interfacial Al in the Ir(111)/Ti-TiN(111) coincidence interface (Ti-terminated TiN), solute coverage 1 atom per 1.02 nm², 16:13 coincidence cell, 13.9° rotation, TiN strained 0.8% and 0.8% / DFT (r2SCAN) (remark: not checked against measurements; an idealized interface, with no sites tried inside the TiN; the conductor would break within itself first) / free-surface segregation energy from a substitutional site in bulk Ir (negative if bound) (solute on the TiN fracture surface): 1.69 eV